r2SCAN+rVV10 gives hexagonal wurtzite Zn0.67Mg0.33O with 2.08% anion-site S doping (fully relaxed, one Zn32Mg16O47S SQS, uniform switching through the layered hexagonal (P6_3/mmc) structure) a transition-state volume per cation of 22.73 Å³, a transition-state c/a ratio of 1.315 and a calculated bandgap (at the transition state) of 2.07 eV. harmonic transition-state theory on r2SCAN+rVV10//rev-vdW-DF2 gives the reaction SiH2N(CH3)2* → N(CH3)2* + SiH2* on Ni/Si-terminated NiSi(010) (axes b < a < c) (remark: the same calculation in rev-vdW-DF2 missed its lab check on barriers) a log10(k1/s⁻¹), forward step, T = 200 °C of 11.6, a log10(k1/s⁻¹), forward step, T = 300 °C of 11.9, a log10(k1/s⁻¹), forward step, T = 400 °C of 12.1 and a log10 of the reverse reaction rate per site in s⁻¹ at unit coverages and 300 °C of 9.3. DFT-r2SCAN gives a Ga atom (bonded to 5 O; 3.12 Å from the defect) at interstitial H (charge -1; as H on metal; nearest metals Ga at 1.5 Å, Ga at 2.6 Å, Ga at 2.7 Å, In at 2.8 Å and Ga at 3.1 Å) in a-In-Ga-O (cation ratio In:Ga = 1:5) (remark: not checked against measurements; a learned potential made the glass; usually not the lowest form at this charge; includes a lasting rearrangement of the glass; without the cell's charged background, about 0.2 eV higher per unit of positive charge; with the core hole its sign may differ) a Ga 1s binding energy shift in the initial-state approximation, relative to the Ga mean in the pristine film of -0.09 eV and a defect-induced initial-state shift in the Ga 1s binding energy of the same atom of 0.10 eV. LAK on r2SCAN geometries gives an O atom (bonded to 1 Ga and 3 Zn; 3.23 Å from the defect) at interstitial H (charge +1; as a hydroxyl; nearest metals Zn at 2.2 Å, Zn at 2.6 Å, Ga at 2.7 Å, Ga at 2.8 Å and In at 2.9 Å) in amorphous oxide with a metal composition of In:Ga:Zn = 1:2:1 (remark: such values missed their lab check; a learned potential made the glass; the sign means little, as η is near 1) a nuclear quadrupole coupling constant C_Q of ¹⁷O of -1.64 MHz. r2SCAN+rVV10//rev-vdW-DF2 gives the reaction CN* → C* + N* on Al-terminated NiAl(100) (remark: not checked against measurements) a ΔE of reaction with adsorbates at infinite separation of -1.33 eV. DD-PBE0 on HSE06 geometries predicts that antisite indium on the phosphorus sublattice in zincblende InP (charge +2, spin 1, about C3v symmetry, nucleus: P with 4 In at 2.54 to 2.59 Å, 3.99 Å from the atom with the most spin, mean of 3 alike) (remark: the ground state is unsure; the isotropic part lacks core polarization) has an isotropic ³¹P hyperfine coupling constant of 22.5 MHz and an anisotropic part of the ³¹P hyperfine tensor, (A∥ − a_iso)/2 of 8.26 MHz. DFT-r2SCAN gives an O vacancy near the interface of amorphous Al2O3 on β-Ga2O3(-201) (3.4 Å into the amorphous Al2O3 from interface 1, at a site bonded to 3 Al) (remark: one site in one model; one charge is only metastable; a lower structure may be missing; the same calculation in HSE06 missed its lab check) a (+2/+1) charge-state transition level above the valence-band edge of β-Ga2O3 of 3.52 eV and a (+2/0) charge-state transition level above the valence-band edge of β-Ga2O3 of 3.19 eV. optB86b-vdW on r2SCAN geometries gives In migration by the vacancy mechanism in WC (P-6m2) (on W's site, paired with a vacancy of W) (remark: not checked against measurements) a solute–vacancy binding enthalpy at 0 K (positive when the pair is bound) of 0.89 eV. optB88-vdW//rev-vdW-DF2 predicts that the reaction CN* → C* + N* on Ru/Si-terminated CsCl-type RuSi(110) precovered with 14.4 Si per nm² (periodic surface cell of 0.97 square nanometres) (remark: the same calculation in rev-vdW-DF2 missed its lab check on clean surfaces' barriers; the surface itself rearranges; only an estimate, as no saddle converged) has a reverse reaction barrier with respect to separately adsorbed products of 2.99 eV and a difference in gas-referenced transition-state energy between the covered and clean surfaces (covered − clean) of -0.97 eV. transition-state theory with Eckart tunneling on PW6B95-D3(BJ)//ωB97X-D3(BJ) gives the gas-phase protolysis Ta(N(CH3)2)5 + H2O2 → Ta(N(CH3)2)4(OOH) + HN(CH3)2 (remark: the same calculation in ωB97M-V missed its lab check on rates; part of the path wasn't followed, so the barrier may be higher; overstated, as the saddle lies below the reactants) a log10 of the high-pressure-limit rate constant (cm³ molecule⁻¹ s⁻¹) at 100 °C of -12.1, a log10 of the high-pressure-limit rate constant (cm³ molecule⁻¹ s⁻¹) at 200 °C of -12.8, a log10 of the high-pressure-limit rate constant (cm³ molecule⁻¹ s⁻¹) at 300 °C of -13.2 and a log10 of the high-pressure-limit rate constant (cm³ molecule⁻¹ s⁻¹) at 400 °C of -13.4. rev-vdW-DF2 gives CHC on O-precovered Ru(10-15) (8.9 O/nm²) (periodic surface cell of 1.35 square nanometres) (remark: the layer rearranges into a higher form than its reference, and a lower one may exist; the search may have missed a lower arrangement of the layer) a sum of net atomic Bader charges over the adsorbate of -0.67 e, a change in work function due to adsorption of -0.12 eV and a top harmonic vibrational frequency of the adsorbed species of 3022 1/cm. HSE06 on r2SCAN geometries gives an O atom (bonded to 3 In; 3.67 Å from the defect) at an O vacancy (charge +2; the missing O was bonded to 3 In and 1 Ga; nearest metals Ga at 2.0 Å, In at 2.3 Å, In at 2.7 Å, In at 2.8 Å and In at 3.1 Å) in a-In-Ga-O (cation ratio In:Ga = 3:1) (remark: such values missed their lab check; a learned potential made the glass) a nuclear quadrupole coupling constant C_Q of ¹⁷O of 5.81 MHz. HISS predicts that a-Ga-Zn-O (Ga:Zn = 1:2) containing an O_i defect (at a site where it rests at charge 0 as a peroxide ion, with O bonded to Ga at 1.97 Å, Zn at 2.29 Å, and O bonded to Zn at 2.05 Å, Ga at 2.11 Å, Zn at 2.21 Å) (remark: a learned potential made the glass; not checked against measurements, and a related check on crystals missed; one site in one model) has a trap depth Ec − Et (0/-2) of 1.60 eV and a trap level Et − Ev (0/-2) of 2.10 eV. RPBE on r2SCAN geometries predicts that substitutional scandium on the tantalum site in Ta2N (No. 162) (remark: not checked against measurements) has a heat of solution of scandium (references: bulk Sc and bulk Ta) of -0.77 eV. DFT-r2SCAN gives SiC (No. 216) (under [210] uniaxial tensile stress) a shortest Si–C bond length at peak stress among bonds present in the unstrained crystal of 1.87 Å and a maximum Si–C bond length at peak stress (bonds as defined in the unstrained crystal) of 2.18 Å. r2SCAN molecular dynamics gives a recoiling N atom in Si2N2O (sinoite structure, axes c < b < a, bonded to 3 Si, 200-atom cell at 0 K, kicked about 3° off the line of one of its bonds, away from that neighbour, 60° from pointing at a bonded neighbour, 14° from the c axis, on a line that passes 1.1 Å from the N atom 2.5 Å ahead, one trajectory after a recoil of 15.7 eV) an O–Si distance of closest approach in the simulation cell of 1.55 Å and a minimum Si–Si distance reached in the cell of 2.44 Å. r2SCAN with semicore states predicts that the 12 Zn atoms in amorphous Ga-Zn oxide (Ga:Zn = 5:1) (defect-free, quenched sample 3) (remark: such values missed their lab check; a learned potential made the glass) has an overall mean magnitude of the ⁶⁷Zn NMR quadrupolar coupling C_Q of 20.5 MHz, an average absolute nuclear quadrupole coupling constant (C_Q) of ⁶⁷Zn for the 7 sites with 4-fold oxygen coordination of 20.3 MHz and an average absolute nuclear quadrupole coupling constant (C_Q) of ⁶⁷Zn for the 4 sites with 5-fold oxygen coordination of 20.4 MHz. DFT-r2SCAN predicts that amorphous MgAl2O4 with one added Ni atom (total cell charge +2, mean over cells of the lowest-energy site) (remark: a learned potential made the glass) has a net atomic charge of Ni from Bader analysis of 1.24 e and a M_tot of 2 Bohr magnetons. ωB97M-V//ωB97X-D3(BJ) gives the gas-phase dissociative electron attachment e⁻ + WOF4(NHMe2) → WF4(NHMe2)⁻ (as loosely held pieces) + O (remark: not checked against measurements) a reaction threshold energy from thermochemistry at 0 K of 5.76 eV. r2SCAN on HSE06 geometries gives the calcium-tantalum pair (Ca_Hf–Ta_Hf) in m-HfO2 (charge 0, spin 1/2, about C1 symmetry, nucleus: Ca with 7 O at 2.25 to 2.37 Å, part of the defect, 2.35 Å from the atom with the most spin) (remark: this charge is never the stable one) a ⁴³Ca nuclear quadrupole coupling constant of -3.31 MHz and a local spin population from Voronoi analysis of 0.014 electrons. BEEF-vdW on rev-vdW-DF2 geometries gives an ordered monolayer of the phosphonic acid C4H11O3P (R-PO(OH)2 → RPO3H* + ½ H2, R = butyl) on bare Cu(110) surface (3.72 molecules/nm², 1 per cell) (remark: this kind of calculation missed its lab check; such changes were mostly too negative; a thicker slab binds a little more weakly) a work function shift relative to the uncoated surface of -0.55 eV. r2SCAN on HSE06 geometries predicts that Mg on Si's site next to Sn on Si's site in α-quartz SiO2 (P3221) (charge -1, spin 1/2, about C1 symmetry, nucleus: Mg with 4 O at 1.82 to 2.01 Å, part of the defect, 2.01 Å from the atom with the most spin) (remark: HSE06, which gave the structure, may spread the hole too far) has a ²⁵Mg nuclear quadrupole coupling constant of 22.0 MHz and a local spin population from Voronoi analysis of -0.008 electrons. HSE06 on r2SCAN geometries predicts that the F-43m phase of BP with Mg-for-B substitution at 3.12% of the B positions (doping level 1.3×10²¹ cm⁻³) (periodic charge-neutral doping, pristine r2SCAN lattice constants, SOC not included) (remark: not checked against measurements; its carriers are neither clearly free nor bound; the valence band edge is ill-defined) has a shift of the lowest VBM sublevel (doped − undoped) of -0.819 eV, a share of the valence-band-edge spectral weight in the lowest split level of 27 %, a valence band edge shift due to doping (second split component from the bottom) of 0.384 eV and a weight of the second-lowest split VBM level in the spectral function of 70 %. r2SCAN-D4/SMD//B3LYP-D4 gives Si–O bond cleavage in Si(OH)2F-OSiH3 (a cluster model of SiO2) by HF2⁻ in aqueous solution (microsolvated by 2 extra waters, 1 mol/L etchant, associative route) (remark: this method missed its lab check; in ωB97M-V/SMD it lies below a neighboring minimum, so is no barrier from that side; the vibrations don't confirm a saddle) a Gibbs free energy change from the isolated reactants to the second transition state (hydrogen transfer) at 25 °C of 14.4 kJ/mol. B3LYP-D4/C-PCM gives the first transition state in the aqueous cleavage of the Si-P bond of SiH2(OH)-PH2 (a cluster model of phosphorus-doped silicon) by HF with H3O⁺ (3 further explicit waters, etchant at 1 mol/L, its parts already together, associative path; at this point: Si-F forms and 2 H transfers) a length of the Si–P bond to the leaving group of 2.272 Å, an imaginary frequency (absolute value) of 191 1/cm, a length of the forming Si–F bond of 2.135 Å and an angle of the bond being formed to the leaving-group bond of 83 °. DFT-r2SCAN gives the 11 O atoms (those within 4 Å of the defect) at an O vacancy (charge +2; the missing O was bonded to 3 In; nearest metals In at 2.0 Å, In at 2.1 Å, In at 2.2 Å, In at 3.4 Å and In at 3.6 Å) in non-crystalline In2O3 (remark: not checked against measurements; a learned potential made the glass; without the cell's charged background, about 0.2 eV higher per unit of positive charge) an average defect-induced change in the initial-state O 1s binding energy of the same atoms of 0.15 eV. optB88-vdW on rev-vdW-DF2 geometries predicts that an ordered monolayer of the phosphonic acid C12H24F3O3P (R-PO(OH)2 → RPO3H* + ½ H2, R = 12,12,12-trifluorododecyl) on bare Co(0001) surface (remark: this kind of calculation missed its lab check) has a grafting density σ with minimum energy per molecule (σ = 3.17, 3.81 or 4.76) of 4.76 molecules/nm². ωB97M-V//ωB97X-D3(BJ) gives the gas-phase dissociation ScCl3(NMe3)⁻ → ScCl2(NMe3)⁻ + Cl (remark: not checked against measurements; a ground state's spin is unsure) a 0 K dissociation energy of 5.75 eV. rev-vdW-DF2 predicts that the reaction Mo(CH2CHCH2)Cp(CO)2* → Mo(cyclo[CCHCHCHCH])(CH2CHCH2)(CO)2* + H* on Mo(321) precovered with 10.8 O per nm² (periodic surface cell of 1.67 square nanometres) (remark: this method missed its lab check on clean surfaces' barriers; the barrier may be far too high, as the path may not begin at the reactant's lowest pose; any barrier to entering the layer is left out) has an apparent activation barrier, referenced to the gas-phase reactant of 0.05 eV. DFT-PBEsol gives anatase TiO2 with 1 Gd for Ti and 1 interstitial H in 16 formula units (lowest arrangement found, stress-free, space group Pm) (remark: not checked against measurements) an ω_min of the optical phonons at Γ (49-atom cell, nonanalytic term excluded) of 41 1/cm and a max. optical phonon freq. at Γ (49-atom cell, no NAC) of 3447 1/cm. rev-vdW-DF2 on r2SCAN+rVV10 geometries gives the reaction In-O + NH3 → In-NH2 + H-O of one molecule with one In-O bond in glassy InGaZnO4 (one 2.13 Å bond taken as typical, In (attacked, 5 O neighbours) and O (leaving, 1 Ga, 2 Zn and 1 In neighbours at 110°, 114° and 116° to the bond)) (remark: not checked against measurements; a learned potential made the glass; other bonds change too; the search is unsure in glasses with a metal) an energy of the pre-reaction complex relative to the gas-phase molecule and the bare glass of -0.03 eV. r2SCAN+rVV10 gives the etch step (*Ge)(*Si)(*SiH)GeH + H(g) → (*Ge)(*Si)GeH2 + *SiH• (H• breaking the Ge-Si dimer bond, from the Ge side) on H/Si0.5Ge0.5(100)-(2×1) at a coverage of one H on each dimer atom (at a site with one Ge that starts bonded to H at 1.54, Si at 2.40, Si at 2.46 and Ge at 2.44 Å, whose 2.46 Å bond breaks, 1.22 nm² cell) (remark: one random arrangement of the alloy) a change in outward dipole moment per cell from the initial surface to the adsorbed products of 0.00 e Å.